Within r2SCAN, Pd12Ag3Sb in P4/mmm is found to have a distance between the nearest palladium and silver atoms of 2.79 Å, a Pd–Pd nearest-neighbor distance of 2.79 Å and a distance between the nearest palladium and antimony atoms of 2.79 Å.
Within r²SCAN+U, triclinic Fr1 O18 P6 V1 Zn1 in P1, No. 1 is found to have a distance between the nearest phosphorus and oxygen atoms of 1.48 Å, a distance between the nearest vanadium and oxygen atoms of 2.01 Å, a distance between the nearest zinc and oxygen atoms of 2.03 Å and a distance between the nearest francium and oxygen atoms of 3.13 Å.
orthorhombic Pt3 Sn1 Sr3 in Cmcm, No. 63 was studied in r2SCAN, where its Pt–Pt nearest-neighbor distance equals 2.68 Å, its distance between the nearest platinum and tin atoms equals 2.73 Å and its distance between the nearest strontium and platinum atoms equals 3.11 Å.
Within r²SCAN+rVV10, monoclinic Br4 Cs2 F2 Np1 in C2/m, No. 12 is found to have a distance between the nearest neptunium and fluorine atoms of 2.09 Å, a distance between the nearest neptunium and bromine atoms of 2.80 Å and a distance between the nearest cesium and fluorine atoms of 3.03 Å.
Within r2SCAN, 4BS (Pb5O4(SO4)) is found to have a distance between the nearest sulfur and oxygen atoms of 1.47 Å and a distance between the nearest lead and oxygen atoms of 2.19 Å.
Within r2SCAN, orthorhombic Ir3 Si4 Zr2 in Cmce, No. 64 is found to have a distance between the nearest iridium and silicon atoms of 2.39 Å and a distance between the nearest zirconium and silicon atoms of 2.84 Å.
orthorhombic Li1 O3 Rb1 Th1 in Cmcm, No. 63 was studied in r2SCAN, where its distance between the nearest lithium and oxygen atoms equals 1.90 Å, its distance between the nearest thorium and oxygen atoms equals 2.33 Å and its distance between the nearest rubidium and oxygen atoms equals 3.06 Å.
Within r2SCAN, orthorhombic In3 Pt2 Sc1 Y2 in Amm2, No. 38 is found to have a distance between the nearest scandium and platinum atoms of 2.81 Å, a distance between the nearest platinum and indium atoms of 2.93 Å and a distance between the nearest yttrium and platinum atoms of 2.93 Å.
La4CoCu2 in C2/m was studied in r2SCAN, where its Cu–Cu nearest-neighbor distance equals 2.59 Å and its distance between the nearest lanthanum and cobalt atoms equals 2.62 Å.
tetragonal Ge1 In2 Se1 in I-42d, No. 122 was studied in r²SCAN+rVV10, where its distance between the nearest indium and germanium atoms equals 2.59 Å and its distance between the nearest indium and selenium atoms equals 2.74 Å.
Within r2SCAN, Sr2GaNbO6 in Fm-3m is found to have a distance between the nearest gallium and oxygen atoms of 1.97 Å, a distance between the nearest niobium and oxygen atoms of 1.98 Å and a distance between the nearest strontium and oxygen atoms of 2.79 Å.
Within r2SCAN, Ca3Au2Zn2P4 in P-3m1 is found to have a distance between the nearest gold and phosphorus atoms of 2.41 Å, a distance between the nearest zinc and phosphorus atoms of 2.48 Å, a distance between the nearest calcium and phosphorus atoms of 2.98 Å and a distance between the nearest calcium and gold atoms of 3.14 Å.
Within r2SCAN, cubic Al7 La8 Mg1 O24 in Pm-3m, No. 221 is found to have a distance between the nearest aluminum and oxygen atoms of 1.82 Å, a distance between the nearest magnesium and oxygen atoms of 1.98 Å and a distance between the nearest lanthanum and oxygen atoms of 2.68 Å.
PtCu4Au4 in I4/mmm was studied in r2SCAN, where its distance between the nearest copper and gold atoms equals 2.66 Å and its distance between the nearest platinum and copper atoms equals 2.70 Å.
triclinic Au2 Ga3 Mg4 in P-1, No. 2 was studied in r2SCAN, where its distance between the nearest gold and gallium atoms equals 2.61 Å and its distance between the nearest magnesium and gold atoms equals 2.77 Å.
monoclinic C4H6N6O5 in P21, No. 4 was studied in r²SCAN+rVV10, where its distance between the nearest hydrogen and nitrogen atoms equals 1.03 Å, its distance between the nearest carbon and hydrogen atoms equals 1.08 Å, its distance between the nearest carbon and oxygen atoms equals 1.22 Å, its distance between the nearest oxygen and nitrogen atoms equals 1.22 Å, its distance between the nearest carbon and nitrogen atoms equals 1.30 Å and its N–N nearest-neighbor distance equals 1.34 Å.